Task: estimate the rev-vdW-DF2 result for CH3C(CH3)C(CH3)CH3* on Ru(10-11).
Answer: smallest bond length between C of the adsorbate and Ru of the surface 2.22 angstrom and longest intra-adsorbate C-C bond length 1.52 angstrom